DFT results

- SrMgZn2Ge2, thin (11-20)-oriented layer, thickness: approx. 9 Å, indexing: ordered cell, substitution: Ag for outermost Zn: HSE (remark: doubtful: this k-mesh is coarse for a metal) work function Φ 3.82 eV
- VSn2Se6 (P-31m), sheet, 1 layer: r2SCAN+D3(BJ) work function Φ 5.98 eV
- V4SbSe8 (F-43m), (001) surface, 5.1 Å film: GGA-PBEsol work function Φ 4.79 eV
- ZrV2B2 (No. 139), (100)-oriented surface, 10.2 Å slab: mBEEF work function Φ 4.26 eV
- IrGeSe, thin (001)-oriented layer, thickness t ≈ 14 Å (ordered-cell indices): N12 work function Φ 4.39 eV
- YWC2 (Pnma), (110) surface, 7.2 Å film: r2SCAN+D3(BJ)-ATM work function Φ 3.77 eV
- Ge2BiSb3Te8 (No. 6), atomically thin sheet, 2-layer-thick film: optB88-vdW (remark: doubtful) work function Φ 5.28 eV
- Sr6N2OF3 (C2/m), (010) surface, 5.6 Å film: HSE work function Φ 2.28 eV
- HfGe2BiO8 (No. 119), (100)-oriented surface, 6.8 Å slab: DFT-LDA work function Φ 7.04 eV
- YAuCuSi2, thin (100)-oriented layer, thickness: approx. 10 Å: r²SCAN work function Φ 4.23 eV
- Mn5ZnGa4 (P4/mmm), (101) surface, 7.9 Å film: r²SCAN work function Φ 4.20 eV
- MnAsS4, atomically thin sheet: HISS work function Φ 5.81 eV
- BaSn2Ge2 (I4/mmm), (100) surface, 4.9 Å film: GGA-PBEsol work function Φ 3.66 eV
- MoReS4 (No. 59), atomically thin sheet, 2-layer-thick film: r2SCAN+D3(BJ) work function Φ 4.52 eV
- Ir4Al, thin (100)-oriented layer, roughly 9 Å in thickness, a {310} face of the cubic parent, outermost iridium substituted with platinum: r²SCAN work function Φ 5.03 eV
- TiZn6 (R-3m), (0001) surface, 13.8 Å film: GGA-PBEsol work function Φ 4.00 eV